Simulation summary

When boron outdiffusion at the rhodium (100) surface (1.7 B atoms/nm², from the lowest-energy site at a depth of 2.15–4.3 Å to the lowest-energy site within 2.15 Å below the surface) is calculated with RPBE + harmonic transition-state theory on rescaled rev-vdW-DF2 geometries and vibrations (remark: not checked against measurements), the log10 of the rate constant in s⁻¹ (200 °C) is -5.8, the log10 of the rate constant in s⁻¹ (300 °C) is -2.5 and the log10 of the rate constant in s⁻¹ (400 °C) is -0.1.
When an In atom (bonded to 6 O; 3.04 Å from the defect) at interstitial H (charge -1; as a hydroxyl; nearest metals Ga at 2.3 Å, In at 2.7 Å, Zn at 2.7 Å, In at 2.9 Å and In at 3.0 Å) in amorphous 2:1:3 indium-gallium-zinc oxide is calculated with DFT-r2SCAN (remark: not checked against measurements; a learned potential made the glass; the structure isn't a minimum in HSE06; it may ionize in a larger cell; metals trap two of the electrons, and in HSE06 such forms are almost never as stable as charge +1; without the cell's charged background, about 0.2 eV higher per unit of positive charge; with the core hole its sign may differ), the initial-state In 1s binding-energy shift (relative to its element's mean in the defect-free film) is 0.23 eV and the initial-state In 1s binding-energy shift (relative to the same atom without the defect) is 0.06 eV.
We ran DD-PBE0 on HSE06 geometries on Hf on Al's site next to S on N's site in wurtzite AlN (P63mc) (charge 0, spin 1, about C3v symmetry, nucleus: S with 3 Al at 2.19 Å and 1 Hf at 2.40 Å, part of the defect, 2.4 Å from the atom with the most spin) (remark: the isotropic part lacks core polarization) and found that its isotropic ³³S hyperfine coupling a is -13.7 MHz and its axial ³³S hyperfine coupling b (A∥ = a + 2b) is -0.61 MHz.
When a C–Mg defect pair (C_N–Mg_B) in c-boron nitride (charge +1, spin 1/2, about C1 symmetry, nucleus: Mg with 3 N at 1.86 to 1.93 Å and 1 C at 1.92 Å, part of the defect, 1.93 Å from the atom with the most spin) is calculated with DFT-HSE06 (remark: probably depends on the cell's size; the isotropic part lacks core polarization), the isotropic ²⁵Mg hyperfine coupling a is 11.0 MHz and the axial ²⁵Mg hyperfine coupling b (A∥ = a + 2b) is -2.26 MHz.
When the reaction Ti(CH3)2(Cp)* → Ti(CH3)2* + (Cp)* on Si/Ti-terminated C54-TiSi2(131) (axes a < b < c) is calculated with rev-vdW-DF2 (remark: a much lower path may exist; DFT didn't follow the whole path), the Ti-C distance in the transition state (breaking bond) is 2.44 Å, the magnitude of the transition state's imaginary frequency (rigid slab) is 52 cm-1, the net Bader charge on the adsorbate in the transition state is -1.20 e and the zero-point correction to the forward barrier is -0.20 eV.
We ran ωB97M-V//r2SCAN+rVV10 on the ligand transfer F* + Hacac → acac* + HF, which hands acac to a top Zn atom (originally bonded to 5 F) on ZnF2(110) (1.65 nm² cell) (remark: not checked against measurements) and found that its adsorption energy before reaction (negative if bound) is -1.74 eV, its reaction energy (from the separated reactants to the adsorbed products, before desorption) is -0.83 eV and its reaction energy (from the separated reactants to the separated products, in the surface's lowest form found) is -0.49 eV.
When a Ni atom (in CHNiO2; bonded to 2 O and C, and to 2 O of the surface) of the adsorbed product of the step O-Ni(C5H5)* + HCOOH → O-Ni(O2CH)* + CpH (earlier: NiCp2 binds at O-H and loses Cp as CpH) on (101)-oriented α-cristobalite SiO2 with a single-silanol surface concentration of 4.9 × 10¹⁴ cm⁻² (surface coverage 0.61 nm⁻²) is calculated with r2SCAN ΔSCF on r2SCAN+rVV10 geometries (remark: not checked against measurements; the product may have lower forms; less sure, as electrons probably drifted into a level that the hole pulls down; about the mean of a spin-split line; functionals disagree widely; less sure for a transition metal in a compound), the core-level Ni 2p3/2 binding-energy shift (relative to Ni bonded to 4 C in gaseous Ni(CO)4) is -0.31 eV and the final-state (screening) part of the Ni 2p3/2 shift (relative to Ni bonded to 4 C in gaseous Ni(CO)4) is -0.08 eV.
When a Sn–H defect pair (Sn_Hf–H_i) in m-hafnium(IV) oxide (net spin moment: 0 μB for charge -1, 1 μB for charge -2, metastable defect configuration for charge -2) is calculated with DFT-r2SCAN (remark: one charge is never the lowest (negative U); the pair isn't bound at some charges; the host also self-traps holes; such energies were too low in their lab check), the vertical emission energy if radiative (hole capture at charge -2) is 3.24 eV.